| crystal | case | method | remark | result |
|---|---|---|---|---|
| the reaction HCOOH* → HCO* + OH* on Ir(111) precovered with 7.8 CO per nm² | 1.03 nm² cell | harmonic transition-state theory on RPBE//rev-vdW-DF2 | the layer rearranges into a higher form than its reference, and a lower one may exist; any barrier to entering the layer is left out | log10 of the reaction probability per collision from the gas (300 °C, if the layer doesn't block it) -19.8 |
| ferroelectric orthorhombic hafnium dioxide | La incorporated on the Hf sublattice (La_Hf), spin state with total moment 3 μB for defect charge +2 and 2 μB for defect charge +1 | DFT (r2SCAN) | the same atoms are lower as another defect; the spin is unsure; one charge would lose its carrier to a band; the host itself traps this carrier about as well; this method missed its lab check | transition level above valence band (+2/+1) -0.21 eV; transition level below conduction band (+2/+1) 5.14 eV |